{"formula": "amorphous In-Ga-Zn oxide (In:Ga:Zn = 1:4:1)", "case": "O atom (neighbours Ga at 1.93 Å (which has 5 O), Zn at 1.98 Å (4 O), Ga at 1.98 Å (5 O), Ga at 2.05 Å (5 O)), defect-free, quenched sample 7, 1 eV broadening, energy scale calibrated to ZnO's measured peak", "xc": "r2SCAN with a full core hole", "remark": "not checked against measurements; a learned potential made the glass", "O K-edge XAS peak cross-section (1st of 2 peaks) [Mb]": 1.35, "maximum cross-section σ_max of O K-edge absorption peak 2 of 2 [Mb]": 0.98}